Calculated properties

Crystal  Space group  Theory  Remark  Result
hexagonal YbPdPb  P-62m, No. 189  r2SCAN  metallic, and in good metals electrons carry most of the heat  K/G 2.68; longitudinal wave speed cL 3.07 km s⁻¹; transverse speed of sound 1.53 km s⁻¹; average sound speed v_avg 1.72 km s⁻¹; ΘD 181 K; theoretical minimum κL 0.43 W/m·K
monoclinic Yb2Cr2C3  C2/m, No. 12  r2SCAN  metallic, and in good metals electrons carry most of the heat  K/G 2.16; longitudinal wave speed cL 4.87 km s⁻¹; transverse speed of sound 2.61 km s⁻¹; average sound speed v_avg 2.91 km s⁻¹; ΘD 366 K; theoretical minimum κL 1.0 W/m·K
Rb2LiU2S6  C2/m  r²SCAN+rVV10  -  magnetic polarization J 0.11 T
trigonal FrSb(PO4)2  P-3, No. 147  r²SCAN shifted to the HSE06 gap  -  direct absorption onset at α = 1 μm⁻¹ 5.53 eV; computed E_onset − Eg 0.33 eV; direct absorption onset at α = 10 μm⁻¹ 5.83 eV; direct optical absorption coefficient α at λ = 589 nm 0.00 per μm; ideal solar conversion efficiency of a 0.5 micron thick PV cell without phonon-assisted absorption 0.0 %
monoclinic Hf2TeS6  C2/m, No. 12  r²SCAN+rVV10  -  11 component of the elastic stiffness tensor in Voigt notation 47.7 GPa; 12 component of the elastic stiffness tensor in Voigt notation 18.9 GPa; 13 component of the elastic stiffness tensor in Voigt notation 40.5 GPa; 22 component of the elastic stiffness tensor in Voigt notation 133 GPa; 23 component of the elastic stiffness tensor in Voigt notation 18.0 GPa; 33 component of the elastic stiffness tensor in Voigt notation 61.6 GPa
monoclinic TlCa2AcSe4  P2/m, No. 10  r²SCAN+rVV10 shifted to the HSE06 gap  -  static index of refraction (electronic only) 2.48; electronic part of the relative permittivity (εel) 6.17; optical constant n at 589 nm 2.67; zero-frequency electronic birefringence Δn(0) 0.052; optical birefringence at 589 nm 0.070; direct absorption onset at α = 1 μm⁻¹ 2.95 eV
tetragonal EuGaAl3  I4mm, No. 107  r2SCAN  -  perceptual lightness L* 80; CIELAB a* (+ red, − green) -1; b* coordinate in CIELAB colour space -2; C*ab 2
monoclinic LiCoTiSe3  P2_1/m, No. 11  r²SCAN shifted to the HSE06 gap  -  computed E_onset − Eg 0.05 eV; direct absorption onset at α = 10 μm⁻¹ 1.03 eV; direct optical absorption coefficient α at λ = 589 nm 31 per μm; ideal solar conversion efficiency of a 0.5 micron thick PV cell without phonon-assisted absorption 25.0 %
trigonal BaGeRuO6  P312, No. 149  r2SCAN  -  nearest-neighbour bond length d(Ge–O) 1.90 Å; nearest-neighbour bond length d(Ru–O) 1.91 Å; nearest-neighbour bond length d(Ba–O) 2.70 Å
orthorhombic Pd2AgAu5  Pbam, No. 55  r2SCAN  -  interband imaginary permittivity ε″ at 3 eV 12; interband imaginary permittivity ε″ at 5 eV 4.9
La3Ir5Al6  Pmmn  r2SCAN  -  La 5d PDOS at EF (states/eV/La atom) 0.55; La 4f PDOS at EF (states/eV/La atom) 0.076; Ir 5d PDOS at EF (states/eV/Ir atom) 0.35; Al 3p PDOS at EF (states/eV/Al atom) 0.37
monoclinic PbMn5Cl12  C2/m, No. 12  r²SCAN+U+rVV10 shifted to the HSE06 gap  -  direct absorption onset at α = 1 μm⁻¹ 5.02 eV; computed E_onset − Eg 0.30 eV; direct absorption onset at α = 10 μm⁻¹ 5.66 eV; direct optical absorption coefficient α at λ = 589 nm 0.00 per μm; ideal solar conversion efficiency of a 0.5 micron thick PV cell without phonon-assisted absorption 0.0 %